DFT results

When P21/m ZrSe3(001) on P-3m1 SrMg2As2(0001) is calculated with r2SCAN+rVV10 with HSE06 band edges, the barrier height for holes going from ZrSe3 to SrMg2As2 is -0.19 eV and the barrier height for electrons going from SrMg2As2 to ZrSe3 is -1.10 eV.
We ran r2SCAN+rVV10 with HSE06 band edges on cubic CdS(111)A grown on orthorhombic Ag2BaSnSe4(010) and found that its barrier height for holes going from CdS to Ag2BaSnSe4 is -1.95 eV and its barrier height for electrons going from Ag2BaSnSe4 to CdS is -0.71 eV.
When Pnma BaCO3(101) on I4/mmm Ba2HfS4(001) is calculated with r2SCAN+rVV10 with HSE06 band edges, the barrier height for holes going from BaCO3 to Ba2HfS4 is -2.13 eV and the barrier height for electrons going from Ba2HfS4 to BaCO3 is 2.51 eV.
When zinc-blende AgI(110) grown on tetragonal HgCdTe2(100) [zincblende (110)], coincidence cell 4 is calculated with HSE06 (remark: this method missed its lab check), the barrier height for holes going from AgI to HgCdTe2 is -0.20 eV and the barrier height for electrons going from HgCdTe2 to AgI is 1.62 eV.
When P-3m1 Ba5Nb4O15(0001) on P4/nmm SrHBr(001) is calculated with r2SCAN+rVV10 with HSE06 band edges, the barrier height for holes going from Ba5Nb4O15 to SrHBr is 0.74 eV and the barrier height for electrons going from SrHBr to Ba5Nb4O15 is 0.06 eV.
We ran r2SCAN+rVV10 with HSE06 band edges on rhombohedral YOF(0001) grown on trigonal ZrSe2(0001) and found that its barrier height for holes going from YOF to ZrSe2 is -1.25 eV and its barrier height for electrons going from ZrSe2 to YOF is 4.56 eV.
We ran r2SCAN+rVV10 with HSE06 band edges on orthorhombic Sb2Se3(100) grown on mullite-type Bi2Al4O9(010) and found that its barrier height for holes going from Sb2Se3 to Bi2Al4O9 is 1.27 eV and its barrier height for electrons going from Bi2Al4O9 to Sb2Se3 is -1.25 eV.
When C2/m Ga4GeO8(001) on R-3m CuFeO2(01-12) is calculated with r2SCAN+rVV10 with HSE06 band edges, the barrier height for holes going from Ga4GeO8 to CuFeO2 is -2.38 eV and the barrier height for electrons going from CuFeO2 to Ga4GeO8 is 0.15 eV.